DFT results

Crystal & System & Functional & Remark & Result \\
\hline
Cl⁺ fragment ion production via e⁻ + ZrCl(NH$_2$) → Zr(NH$_2$) + Cl⁺ + 2e⁻ in the gas phase & - & CCSD(T)//ωB97X-D3(BJ) & not checked against measurements; a ground state's spin is unsure & thermochemical onset at 0 K 17.93 eV \\
reaction GaH$_3$(CO)(g) → GaH$_2$(CO)(g) + H(g) & - & r²SCAN-D4//ωB97X-D3(BJ) & not checked against measurements & bond dissociation energy (BDE) at 0 K 2.89 eV \\
Si(100)-(2×1):I with one I on each dimer atom & etch step (*Si)2(*SiI)SiI + I2(g) → (*Si)2SiI2 + *SiI2 (I2 breaking the Si-Si dimer bond), 1.18 nm² cell & transition-state theory on HSE06-D3(BJ)//r²SCAN+rVV10 & r2SCAN+rVV10 missed its lab check on barriers; a lower path may exist; includes the strain of a crowded layer & log10 of the rate per empty site in s⁻¹ for gas-phase reactant at 1 Torr crossing the barrier at 25 °C -40.5; log10 of the rate per empty site in s⁻¹ for gas-phase reactant at 1 Torr crossing the barrier at 250 °C -22.3; log10 of the rate per empty site in s⁻¹ for gas-phase reactant at 1 Torr crossing the barrier at 600 °C -12.4; lg(k/s⁻¹) at 25 °C, reactant already adsorbed -36.7; lg(k/s⁻¹) at 250 °C, reactant already adsorbed -15.5; lg(k/s⁻¹) at 600 °C, reactant already adsorbed -4.3 \\
α-cristobalite SiO2(101) with 4.9 single silanols per nm² & Cl atom (in Cl3Si; bonded to Si; one of 3 alike) of the adsorbed product of the step O-SiMe3* + SiCl4 → O-SiCl3* + SiMe3Cl (earlier: SiMe3(NMe2) binds at O-H and loses NMe2 as HNMe2), coverage 0.61 per nm² & r²SCAN ΔSCF on r²SCAN+rVV10 geometries & its lab check passed, but had no case like this; the product may have lower forms & Cl 2p3/2 binding energy (referenced to the vacuum level of the adsorbate-free surface, calibrated to one measured line) 206.24 eV \\